First-principles data

PBEsol+DMFT run on monoclinic Zr2FeAgF11 (C2/m), antimony on the zirconium site (Sb_Zr), 1 in 4 finished: largest persistent d-electron local moment in the paramagnet = 3.883 μB, largest instantaneous d-electron local moment = 3.898 μB
PBEsol+DMFT run on hexagonal Pt3Mn (0001) surface (P6_3/mmc), 9.0 Å film finished: largest persistent d-electron local moment in the paramagnet = 4.016 μB, largest instantaneous d-electron local moment = 4.109 μB
PBEsol+DMFT run on rhombohedral CrSb3S8 (R-3m), neutral sulfur vacancy (V_S) (next to 3 Sb), 24-atom cell finished: largest persistent d-electron local moment in the paramagnet = 2.496 μB, largest instantaneous d-electron local moment = 2.933 μB
PBEsol+DMFT run on orthorhombic Ni4La2GeP3 (Cmm2) finished: largest persistent d-electron local moment in the paramagnet = 0.052 μB, largest instantaneous d-electron local moment = 0.990 μB
PBEsol+DMFT run on MnHfF6 (Fm-3m), neutral F vacancy, 32-atom cell finished: largest persistent d-electron local moment in the paramagnet = 4.916 μB, largest instantaneous d-electron local moment = 4.925 μB
PBEsol+DMFT run on Zr3Ti3GaBi2 (P-62m) finished: largest persistent d-electron local moment in the paramagnet = 0.113 μB, largest instantaneous d-electron local moment = 1.648 μB, m*/m_band = 1.091
PBEsol+DMFT run on Fe8CoRhPt2 (C2/m) finished: largest persistent d-electron local moment in the paramagnet = 2.476 μB, largest instantaneous d-electron local moment = 2.735 μB
PBEsol+DMFT run on orthorhombic WV (Cmmm) finished: largest persistent d-electron local moment in the paramagnet = 0.202 μB, largest instantaneous d-electron local moment = 1.837 μB, m*/m_band = 1.194
PBEsol+DMFT run on cubic CrZrBa2O6 (Fm-3m) finished: largest persistent d-electron local moment in the paramagnet = 1.966 μB, largest instantaneous d-electron local moment = 2.316 μB
PBEsol+DMFT run on Y2MnSnO6 (R3) finished: largest persistent d-electron local moment in the paramagnet = 4.827 μB, largest instantaneous d-electron local moment = 4.844 μB
PBEsol+DMFT run on beta-Co (111) surface, 10.0 Å film finished: largest persistent d-electron local moment in the paramagnet = 0.927 μB, largest instantaneous d-electron local moment = 1.669 μB, m*/m_band = 2.338
PBEsol+DMFT run on hexagonal WV2CrN4 (P-6m2) finished: largest persistent d-electron local moment in the paramagnet = 0.536 μB, largest instantaneous d-electron local moment = 1.978 μB
PBEsol+DMFT run on tetragonal VSiTe (P4/nmm), iodine on the tellurium site (I_Te), 1 in 8 finished: largest persistent d-electron local moment in the paramagnet = 0.455 μB, largest instantaneous d-electron local moment = 1.952 μB
PBEsol+DMFT run on trigonal AlV2F9 (P-3m1) finished: largest persistent d-electron local moment in the paramagnet = 1.965 μB, largest instantaneous d-electron local moment = 2.081 μB
PBEsol+DMFT run on Sr2MnZnO2S2 (Cm), neutral Zn vacancy, 32-atom cell finished: largest persistent d-electron local moment in the paramagnet = 4.688 μB, largest instantaneous d-electron local moment = 4.724 μB
PBEsol+DMFT run on tetragonal MoW2Ta3 (P4/mmm) finished: largest persistent d-electron local moment in the paramagnet = 0.074 μB, largest instantaneous d-electron local moment = 1.727 μB, m*/m_band = 1.020
PBEsol+DMFT run on tetragonal CrNbC2 (P4/mmm) finished: largest persistent d-electron local moment in the paramagnet = 1.426 μB, largest instantaneous d-electron local moment = 2.297 μB, m*/m_band = 2.948
PBEsol+DMFT run on tetragonal Mn3NbTi2 (P4/mmm) finished: largest persistent d-electron local moment in the paramagnet = 1.170 μB, largest instantaneous d-electron local moment = 2.321 μB
PBEsol+DMFT run on layered RhLiO2, neutral rhodium vacancy (V_Rh), 28-atom cell finished: largest persistent d-electron local moment in the paramagnet = 0.306 μB, largest instantaneous d-electron local moment = 1.202 μB
PBEsol+DMFT run on tetragonal CoNdSb2 (100) surface (P4/nmm), 4.3 Å film finished: largest persistent d-electron local moment in the paramagnet = 0.240 μB, largest instantaneous d-electron local moment = 1.407 μB, m*/m_band = 1.293
PBEsol+DMFT run on VSn, (10-11) film, about 8 Å thick, with Ge for the outermost Sn finished: largest persistent d-electron local moment in the paramagnet = 0.731 μB, largest instantaneous d-electron local moment = 2.118 μB, m*/m_band = 1.539
PBEsol+DMFT run on Co2NiAl5 (R-3m) finished: largest persistent d-electron local moment in the paramagnet = 0.780 μB, largest instantaneous d-electron local moment = 1.571 μB
PBEsol+DMFT run on Ta2VFe3 (R-3m) finished: largest persistent d-electron local moment in the paramagnet = 0.644 μB, largest instantaneous d-electron local moment = 1.910 μB
PBEsol+DMFT run on 2H-NbS2 finished: largest persistent d-electron local moment in the paramagnet = 0.263 μB, largest instantaneous d-electron local moment = 1.691 μB
PBEsol+DMFT run on rock-salt ScS (Fm-3m), chromium on the scandium site (Cr_Sc), 1 in 16 finished: largest persistent d-electron local moment in the paramagnet = 4.602 μB, largest instantaneous d-electron local moment = 4.648 μB
PBEsol+DMFT run on tetragonal Mn2LaSr2O7 (I4mm) finished: largest persistent d-electron local moment in the paramagnet = 3.502 μB, largest instantaneous d-electron local moment = 3.675 μB
PBEsol+DMFT run on rhombohedral PdNa2Cl6 (R-3), 2D slab, 1 layer finished: largest persistent d-electron local moment in the paramagnet = 0.000 μB, largest instantaneous d-electron local moment = 1.071 μB
PBEsol+DMFT run on orthorhombic FeSi2 (Cmce) finished: largest persistent d-electron local moment in the paramagnet = 0.022 μB, largest instantaneous d-electron local moment = 1.553 μB
PBEsol+DMFT run on tetragonal Ni3Rh4Ge (I4/mmm) finished: largest persistent d-electron local moment in the paramagnet = 0.254 μB, largest instantaneous d-electron local moment = 1.233 μB, m*/m_band = 1.481
PBEsol+DMFT run on rhombohedral MoTiC (11-20) surface (R3m), 9.1 Å film finished: largest persistent d-electron local moment in the paramagnet = 0.177 μB, largest instantaneous d-electron local moment = 1.762 μB, m*/m_band = 1.130
PBEsol+DMFT run on Co2Cu2Ni3 (P-1) finished: largest persistent d-electron local moment in the paramagnet = 1.179 μB, largest instantaneous d-electron local moment = 1.701 μB, m*/m_band = 2.811
PBEsol+DMFT run on rhombohedral PdRbF6 (R-3m) finished: largest persistent d-electron local moment in the paramagnet = 0.745 μB, largest instantaneous d-electron local moment = 1.389 μB